With r2SCAN, we obtain for the recoil ejection of Al from the surface of initially clean Al(110) with 1.1 O atoms added per nm² (Al pushed directly away from the surface along its normal, 6 Al-Al and 1 Al-O bonds holding it, 0.43 Å beneath the uppermost atom, 0.90 nm² cell at 0 K) a mean length of its Al-Al bonds to the surface before the kick of 2.75 Å, a d(Al–O) for the bond to the surface before the kick of 1.82 Å, a Bader partial charge on the recoil aluminum atom before it is kicked of 0.61 e, a mean Bader charge on the bonded Al neighbors before the kick of 0.15 e and a mean Bader charge on the bonded O neighbors before the kick of -1.77 e.